First-principles data

We ran r2SCAN on Sc8NiIn3 (P63mc) and found that its principal component of the electric field gradient at the nickel site is 2.28 ×10²¹ V/m², its electric field gradient asymmetry η at the nickel nucleus is 0.01, its magnitude of the Ni quadrupole coupling constant is 8.92 MHz, its highest nuclear quadrupole resonance frequency of nickel is 4.46 MHz, its principal component of the electric field gradient at the indium site is 4.74 ×10²¹ V/m² and its electric field gradient asymmetry η at the indium nucleus is 0.92.
When Ac<sub>3</sub>PrCs<sub>4</sub>S<sub>8</sub> (R-3m) is calculated with r²SCAN+rVV10 shifted to the HSE06 gap, the static refractive index n(0) is 2.10, the electronic contribution to the dielectric constant is 4.39, the refractive index n (λ = 589 nm) is 2.19, the birefringence in the long-wavelength limit is 0.068, the refractive-index anisotropy at 589 nm is 0.085 and the Abbe no. is 16.
We ran r²SCAN+U on GaNiCuF<sub>6</sub> (P-31c) and found that its band gap pressure coefficient is -17.5 meV/GPa, its calculated volumetric deformation potential of the energy gap is 1.10 eV, its calculated direct-gap volume deformation potential a<sub>V</sub> is 1.06 eV, its d ln M/d ln V is 0.07 and its B is 62.7 GPa.
When AgAu3Si (Amm2) is calculated with r2SCAN, the unscreened Drude ħω_p is 4.44 eV, the lowest bare plasma energy over all polarisations is 3.55 eV, the quasi-static Q<sub>LSPR</sub> (−ε<sub>1</sub>/ε<sub>2</sub>) at 633 nm is 0.68, the solar absorptivity of the opaque material is 30 %, the daylight transmittance of a 10 nm film is 25 % and the hyperbolic spectral bandwidth Δ(ħω) is 0.00 eV.
We ran r²SCAN+rVV10 on MgSrI<sub>4</sub> (P2/m) and found that its magnitude of the Mg quadrupole coupling constant is 0.905 MHz and its highest nuclear quadrupole resonance frequency of magnesium is 0.262 MHz.
When DyNiIn2 (Cmcm) is calculated with r2SCAN, the magnitude of the In quadrupole coupling constant is 170 MHz and the highest nuclear quadrupole resonance frequency of indium is 28.3 MHz.
We ran r2SCAN on Y4MgAg2Zn (R-3m) and found that its average partial charge on yttrium by Bader partitioning is 1.45 e, its average partial charge on magnesium by Bader partitioning is 0.07 e, its average partial charge on silver by Bader partitioning is -2.11 e and its average partial charge on zinc by Bader partitioning is -1.67 e.
When C8H4BrN2OTl (P21/c) is calculated with r²SCAN+rVV10, the principal component of the electric field gradient at the bromine site is 72.7 ×10²¹ V/m², the electric field gradient asymmetry η at the bromine nucleus is 0.08, the magnitude of the Br quadrupole coupling constant is 542 MHz and the highest nuclear quadrupole resonance frequency of bromine is 271 MHz.
We ran r2SCAN on Co<sub>3</sub>MgP<sub>2</sub> (C2/m) and found that its real part of the relative permittivity at 633 nm is 0.88 and its imaginary relative permittivity (2nk) at 633 nm is 20.
When GaIn<sub>3</sub>Sb<sub>4</sub> (I-42m) is calculated with r²SCAN+rVV10, the elastic stiffness C11 is 70.6 GPa, the elastic stiffness C12 is 36.8 GPa, the elastic stiffness C13 is 37.1 GPa, the elastic stiffness C33 is 70.2 GPa, the elastic stiffness C44 is 32.5 GPa and the elastic stiffness C66 is 32.5 GPa.
When Ag<sub>2</sub>BaTe<sub>2</sub> (Pnma) is calculated with HSE06, the calculated band-gap energy is 1.5 eV.
We ran r2SCAN on Ga<sub>6</sub>IrY (P4/mmm) and found that its 400–700 nm absorption cross section per volume of a sphere in water in the small-particle limit is 14 μm²/μm³ and its 700–1350 nm absorption cross section per volume of a sphere in water in the small-particle limit is 5.4 μm²/μm³.
We ran r2SCAN on AlPdRhZr (F-43m) and found that its average atomic basin volume of zirconium from Bader analysis is 12.5 Å3, its average atomic basin volume of rhodium from Bader analysis is 22.1 Å3, its average atomic basin volume of palladium from Bader analysis is 20.4 Å3 and its average atomic basin volume of aluminum from Bader analysis is 9.3 Å3.
When Sr2Cu4SnAs3 (P-4m2) is calculated with r2SCAN, the ω<sub>p</sub> is 3.62 eV, the root mean square (RMS) electron velocity on the Fermi surface is 5.31 ×10⁵ m/s, the interconnect figure of merit ρλ is 22.7 ×10⁻¹⁶ Ω m², the smallest intraband plasma frequency is 1.63 eV, the maximum plasma frequency is 4.28 eV and the ρ<sub>0λ</sub> along the best axis is 16.8 ×10⁻¹⁶ Ω m².
We ran r2SCAN on Ag<sub>3</sub>Pd (Pmmn) and found that its mean ε2 over 800–2500 nm (interband only, no Drude term) is 8.6.
When SnPd<sub>2</sub>Sr<sub>2</sub> (Fdd2) is calculated with r2SCAN, the interband part of Im ε(ω) at a photon energy of 0.5 eV is 39, the interband part of Im ε(ω) at a photon energy of 0.75 eV is 37, the interband part of Im ε(ω) at a photon energy of 1 eV is 48, the interband part of Im ε(ω) at a photon energy of 1.25 eV is 34, the interband part of Im ε(ω) at a photon energy of 1.5 eV is 27 and the interband part of Im ε(ω) at a photon energy of 2 eV is 14.